DFT results

formula	symmetry	theory	remark	result
C4Hf2Ta3V	C2, No. 5	DFT-r2SCAN	-	average DOS within approximately ±0.4 eV of the Fermi level 0.323 states/eV per atom; Γ-point frequency of the computational cell's topmost phonon branch 769.8 1/cm; mixing energy relative to HfV2C2 and HfTa2C2 in the Immm structure 18.83 meV/atom
Cr2Nb	I41/amd, No. 141	DFT-r2SCAN	-	average DOS within approximately ±0.4 eV of the Fermi level 1.029 states/eV per atom; Γ-point frequency of the computational cell's topmost phonon branch 408.6 1/cm
Ba2Ca7Mg2Sr	I4mm, No. 107	BEEF-vdW	-	average DOS within approximately ±0.4 eV of the Fermi level 1.265 states/eV per atom
Sb3YZn3	P63/mmc, No. 194	AM05	-	average DOS within approximately ±0.4 eV of the Fermi level 0.190 states/eV per atom
Ge2In3Sb3Sn	R3, No. 146	DFT (LDA)	-	average DOS within approximately ±0.4 eV of the Fermi level 0.377 states/eV per atom
RhCd2Zn3	P4/mmm	vdW-DF-C09	-	average DOS within approximately ±0.4 eV of the Fermi level 0.327 states/eV per atom
CoNi2Ta	Fmmm, No. 69	r2SCAN+rVV10	doubtful: a missing or small moment may come from starting with too little spin, or none	average DOS within approximately ±0.4 eV of the Fermi level 1.047 states/eV per atom
NbMoVCrC2	P4mm	TPSS	-	average DOS within approximately ±0.4 eV of the Fermi level 0.601 states/eV per atom
YCo2SiAs	Fmm2	optB86b-vdW	-	average DOS within approximately ±0.4 eV of the Fermi level 0.650 states/eV per atom; spin polarisation in the vicinity of the Fermi level 12.66 %; largest single-site spin moment (m_max) 0.539 μB
Hf3TaV2	P4mm	DFT-PBEsol	-	average DOS within approximately ±0.4 eV of the Fermi level 1.313 states/eV per atom; mixing energy relative to Ta2V and Hf2V in the P4/nmm structure 57.00 meV/atom
pyrite-type silicon diarsenide	-	DFT (LDA)	-	average DOS within approximately ±0.4 eV of the Fermi level 0.183 states/eV per atom
MnPb2	I4/mcm, No. 140	DFT-PBEsol	not the ground state	average DOS within approximately ±0.4 eV of the Fermi level 0.768 states/eV per atom; spin polarisation in the vicinity of the Fermi level -28.12 %; G_Hill 26.44 GPa; aggregate Young's modulus Y (VRH) 66.42 GPa; elastic stiffness coefficient c11 77.28 GPa; elastic stiffness coefficient c12 25.78 GPa
In2Ni3Sn	R32, No. 155	BEEF-vdW	-	average DOS within approximately ±0.4 eV of the Fermi level 0.548 states/eV per atom
AgMnO2	P2/c	DFT-PBEsol	-	average DOS within approximately ±0.4 eV of the Fermi level 0.402 states/eV per atom; Γ-point frequency of the computational cell's topmost phonon branch 665.5 1/cm; largest single-site spin moment (m_max) 2.377 μB
C6MoTi3Zr2	P4/mmm, No. 123	r2SCAN+SOC	-	average DOS within approximately ±0.4 eV of the Fermi level 0.315 states/eV per atom
Si5Se7	C2/m	HISS	doubtful: it relaxed to a cell whose proportions differ from the given one's by over 8%	average DOS within approximately ±0.4 eV of the Fermi level 0.129 states/eV per atom